compound; space group; system; functional; remark; result
GaN(0001) with 75% of the surface Ga atoms terminated by NH2 and 25% by NH3; -; etch step *Ga + *NH2 + HF(g) + HF(g) → *Ga-F + HF(g) + NH3(g) (HF turning NH2 into NH3, with a second HF as the proton's relay), 1.05 nm² cell; transition-state theory on ωB97M-V//r2SCAN+rVV10; "not checked against measurements; a barrierless path may exist; a higher saddle may lie on the way; the polar slab has an unscreened field; the saddle covers only a later part of the step"; "log10 of the rate constant of crossing the barrier in s⁻¹ from the start of the path, 25 °C -11.3; log10 of the rate constant of crossing the barrier in s⁻¹ from the start of the path, 250 °C -1.1; log10 of the rate constant of crossing the barrier in s⁻¹ from the start of the path, 600 °C 4.3"
HF attack on a ScCl2(H2O)-NHSc(OH)2(H2O) cluster representing ScN with Sc–N bond rupture in aqueous medium; -; 3 further explicit waters, etchant at 1 mol/L, a path on which the metal first binds the new group; B3LYP-D4/C-PCM; "this method missed its lab check; the metal has fewer neighbors than in many solids, so may react far more easily than its film; the metal may hold too few waters; ωB97M-V's barriers on metals are below measured ones; forms with a further bridge, which can be much lower, were left out"; Gibbs free energy increase at 25 °C between the two points that define the ωB97M-V barrier 66.8 kJ/mol
HfSiO4; I41/amd; Co on Hf's site, net spin 4 μB at charge -1 and 3 μB at charge -2; DD-r2SCAN; -; "trap level E_t − E_v (-/2-) 3.08 eV; trap depth E_c − E_t (-/2-) 5.51 eV"
Ta2AlC; P63/mmc; Ag diffusion by exchange with a vacancy, on Al's site, paired with a vacancy of Al; optB86b-vdW on r2SCAN geometries; "not checked against measurements; activation energies built on it missed their lab check"; "migration barrier within the (001) plane 0.65 eV; peak energy of the highest impurity–vacancy exchange step, measured from the most strongly bound impurity–vacancy pair 0.60 eV"
gaseous c-C4F8; -; name: octafluorocyclobutane; G0W0@ωB97X-D3(BJ)//ωB97X-D3(BJ); not checked against measurements; "electron binding energy of occupied level 8, numbered downward from the highest with degenerate levels taken together 20.3 eV; electron binding energy of occupied level 9, numbered downward from the highest with degenerate levels taken together 21.2 eV; electron binding energy of occupied level 10, numbered downward from the highest with degenerate levels taken together 21.3 eV; electron binding energy of occupied level 11, numbered downward from the highest with degenerate levels taken together 21.8 eV; electron binding energy of occupied level 12, numbered downward from the highest with degenerate levels taken together 22.4 eV; electron binding energy of occupied level 13, numbered downward from the highest with degenerate levels taken together 24.3 eV"
monoclinic ZrO2; P21/c; Sc on the Zr site paired with Ta on the Zr site, charge +1, spin 1/2, about C1 symmetry, nucleus: O with 1 Sc at 2.14 Å and 2 Zr at 2.20 to 2.26 Å, with the most spin; hybrid DFT (HSE06); -; "a_iso(¹⁷O) -43.6 MHz; electron–nuclear dipolar coupling constant T for ¹⁷O (A∥ = A_iso + 2T) -123 MHz; ¹⁷O NQCC -14.8 MHz; EFG asymmetry parameter η 0.11; integrated spin magnetization in the atom's Voronoi volume 0.843 electrons; net s-electron spin within the atom's projector augmented-wave sphere 0.012 electrons"
SiH3SiH2* → SiH3* + SiH2* on the Ni/Si-terminated NiSi(010) surface (b < a < c); -; -; harmonic transition-state theory on r2SCAN+rVV10//rev-vdW-DF2; "the same calculation in rev-vdW-DF2 missed its lab check on barriers; further bonds break past the saddle"; "log10 of the rate constant of the forward reaction in s⁻¹ at 200 °C 9.6; log10 of the rate constant of the forward reaction in s⁻¹ at 300 °C 10.2; log10 of the rate constant of the forward reaction in s⁻¹ at 400 °C 10.6"
gas-phase protolysis Al(CH3CH(CH3)O)(CH3)2 + HI → Al(CH3CH(CH3)O)(CH3)I + CH4; -; -; transition-state theory with Eckart tunneling on ωB97M-V//ωB97X-D3(BJ); this method missed its lab check on rates; "common logarithm of the limiting high-pressure reaction probability per collision at 100 °C -7.6; common logarithm of the limiting high-pressure reaction probability per collision at 200 °C -7.0; common logarithm of the limiting high-pressure reaction probability per collision at 300 °C -6.6; common logarithm of the limiting high-pressure reaction probability per collision at 400 °C -6.3"
alpha-Al2O3; R-3c; F on O's site next to a vacancy of O, net spin 0 μB at charge +3 and 1 μB at charge +2, in a metastable form at charge +2; HISS; "the pair isn't bound at some charges; such values missed their lab check"; "E_em for electron capture at q = +3 (vertical, if radiative) 3.23 eV; vertical optical ionization energy, electron to the conduction band, initial charge state +2 6.86 eV; vertical emission energy for recombination of a valence band hole with the defect in charge state +2 2.58 eV; vertical photoionisation energy for hole release from charge state +3 6.21 eV"
Ge-I; -; substitutional Sb atom paired with a Ge vacancy, at the measured lattice, charge 0, spin 1/2, about Cs symmetry, nucleus: Ge with 4 Ge at 2.45 to 2.47 Å, 2.47 Å from the atom with the most spin; hybrid DFT (HSE06); the isotropic part lacks core polarization; "isotropic hyperfine coupling A_iso of the ⁷³Ge nucleus -6.95 MHz; b(⁷³Ge) (hyperfine tensor with A∥ = a + 2b) -2.17 MHz"
single Mn atom adsorbed on monolayer 1T-HfSe2; -; -; r2SCAN+rVV10; may depend on the cell and k-mesh; "nearest-neighbour distance to Se at the saddle point for the most facile hop 2.35 Å; saddle-point height over the outermost atom of the clean surface, lowest-energy hopping path 1.05 Å; atoms-in-molecules (AIM) charge at the saddle point of the minimum-barrier hop 0.85 e; adatom local spin magnetic moment, magnitude, by Hirshfeld analysis at the saddle of the minimum-barrier hop 4.17 μ_B"
isolated Ag adatom on Au(111) under 1.5% biaxial tensile strain; -; -; r2SCAN+rVV10; -; "nearest-neighbour distance to Au at the saddle point for the most facile hop 2.65 Å; saddle-point height over the outermost atom of the clean surface, lowest-energy hopping path 2.00 Å; atoms-in-molecules (AIM) charge at the saddle point of the minimum-barrier hop 0.25 e; adatom local spin magnetic moment, magnitude, by Hirshfeld analysis at the saddle of the minimum-barrier hop 0.00 μ_B"